Computed values

crystal & system & method & remark & adsorption energy before reaction (negative if bound) [eV] & reaction energy (from the separated reactants to the product) [eV] & reaction energy (from the separated reactants to the product, at the best site found) [eV] \\
\hline
α-quartz SiO$_2$(10$\bar{1}$0) with 7.6 × 10¹⁴ vicinal silanols cm⁻² & etch step (*O)2Si(OH)2 + H2O(g) → (*O)Si(OH)3 + *OH (H2O breaking the Si-O back bond, with a neighbouring group of the surface as the proton's relay; once the site has reacted with 1 H2O), lateral cell size: 1.31 nm² & rev-vdW-DF2//r2SCAN+rVV10 & not checked against measurements & -0.63 & 0.02 & -0.31 \\